Simulation summary

formula	symmetry	method	result
Mg2AgGa2Al2	C2/m	r2SCAN	resistivity times mean free path along worst axis 14.5 ×10⁻¹⁶ Ω m²
AgTiO(PO4)	C2/c	r2SCAN	field gradient Vzz (P) 0.58 ×10²¹ V/m²; field gradient's asymmetry (P) 0.99
Ba3CaNp2O9	C2	r²SCAN+U	mean Bader charge (Ba) 1.59 e; mean Bader charge (Ca) 1.57 e; mean Bader charge (Np) 2.63 e; mean Bader charge (O) -1.29 e
Zr2Rh5Ir	Pbam	r2SCAN	elastic constant (C44) 162 GPa; elastic constant (C55) 162 GPa; elastic constant (C66) 92.9 GPa